Crystal	Symmetry	System	Functional	Remark	Result
β-trisilicon tetranitride	P63/m	Se_N defect, N site in a shell of 3 Si, mean radius 1.73 Å, charge states 0 and -1 with net moments of 1 μB and 0 μB respectively	r2SCAN	one charge is never the lowest (negative U); this method missed its lab check	trap level E_t − E_v (0/-) 3.01 eV; trap depth E_c − E_t (0/-) 1.97 eV
monoclinic hafnium(IV) oxide	-	Ba_Hf defect, net magnetization 1 μB (q = +1), 0 μB (q = 0)	DD-r2SCAN	-	trap level E_t − E_v (+/0) 1.20 eV; trap depth E_c − E_t (+/0) 5.38 eV
4H-carborundum	P63mc	Zn_C defect, at the 2b Wyckoff position with 4 Si nearest neighbours, average distance 1.88 Å	DD-RSH-CAM	-	trap level E_t − E_v (+/0) 1.82 eV; trap depth E_c − E_t (+/0) 1.51 eV; trap level E_t − E_v (0/-) 2.47 eV; trap depth E_c − E_t (0/-) 0.87 eV; trap level E_t − E_v (-/2-) 2.94 eV; trap depth E_c − E_t (-/2-) 0.40 eV
an adatom of C on free-standing monolayer 2H-MoS2	-	-	dielectric-dependent range-separated hybrid r2SCAN	the same atoms are lower as another defect; such values missed their lab check	trap level E_t − E_v (0/-) 2.57 eV; trap depth E_c − E_t (0/-) 0.18 eV; ε(0/-1) − E_vac -4.09 eV
α-dibismuth tritelluride	-	Ga_Bi defect	DD-RSH-CAM	a charge may not be stable; spin-orbit coupling matters here, and is left out; this method missed its lab check	trap level E_t − E_v (0/2-) 0.58 eV; trap depth E_c − E_t (0/2-) 0.11 eV
cubic boron nitride	-	Ta_B defect	DD-RSH-CAM	spin-orbit coupling matters here, and is left out; less sure for a partly filled d or f shell	trap level E_t − E_v (2+/+) 2.88 eV; trap depth E_c − E_t (2+/+) 3.66 eV; trap level E_t − E_v (+/0) 4.34 eV; trap depth E_c − E_t (+/0) 2.20 eV
sapphire (aluminum(III) oxide)	-	Ru_Al defect, energetically preferred configuration in each charge state	DD-r2SCAN	not checked against measurements	trap level E_t − E_v (+/0) 3.67 eV; rate of change with pressure of E_T − E_V for the (+1/0) level 3 meV/GPa; pressure coefficient of E_C − ε(+1/0) 47 meV/GPa
aluminium nitride	-	K_Al defect, energetically preferred configuration in each charge state	r2SCAN	not checked against measurements	trap level E_t − E_v (-/2-) 1.72 eV; rate of change with pressure of E_T − E_V for the (-1/-2) level 8 meV/GPa; pressure coefficient of E_C − ε(-1/-2) 34 meV/GPa